First-principles data

Au1 Cu1 La6 in I4/mmm
functional: r2SCAN
copper electric field gradient (Vzz): -1.92 ×10²¹ V/m²
unsigned quadrupole coupling constant (QCC) of Cu: 10.2 MHz
highest zero-field quadrupole resonance frequency of the Cu nuclei: 5.11 MHz
gold electric field gradient (Vzz): -5.82 ×10²¹ V/m²
asymmetry parameter of the electric field gradient at Au: 0.00

defect chalcopyrite HgAl2S4
functional: r2SCAN
mercury electric field gradient (Vzz): 9.06 ×10²¹ V/m²
asymmetry parameter of the electric field gradient at Hg: 0.00
unsigned quadrupole coupling constant (QCC) of Hg: 84.8 MHz
highest zero-field quadrupole resonance frequency of the Hg nuclei: 42.4 MHz

Cu1 Pt2 Sn1 in I4/mmm
functional: r2SCAN
platinum electric field gradient (Vzz): 12.3 ×10²¹ V/m²
asymmetry parameter of the electric field gradient at Pt: 0.00

Au1 Ba1 La1 Se3 in Cmcm
functional: r2SCAN+rVV10
gold electric field gradient (Vzz): -9.49 ×10²¹ V/m²
asymmetry parameter of the electric field gradient at Au: 0.78
unsigned quadrupole coupling constant (QCC) of Au: 126 MHz
highest zero-field quadrupole resonance frequency of the Au nuclei: 68.9 MHz